{"compound": "Bi2 Ga1 In1", "space_group": "R3m, rhombohedral", "system": "in the unit cell of InGaSb2", "method": "RPBE", "calculated energy gap [eV]": 0.00}